Simulation summary

amorphous Si3N4 with 4.3 NH2 and 4.3 NH per nm², etch step (*N)3Si(NH2) + HF(g) + NH3(g) → (*N)2SiF(NH2) + *NH + NH3(g) (HF breaking the Si-N back bond, with NH3 as the proton's relay), at the Si that starts bonded to N at 1.73, N at 1.73, N at 1.79 and N at 1.79 Å, whose 1.79 Å bond breaks, 1.16 nm² cell by r2SCAN+rVV10 (remark: one patch of a glass that a learned potential made; one site of one small amorphous model; the surface is metastable, as it has a lower form) => ΔE_ZPE (coadsorption of both molecules, before reaction) 0.16 eV